Simulation summary

Sr6Sb2AsP (space group P21/c) was studied in r2SCAN+rVV10, where its electron effective mass equals 0.25 m₀.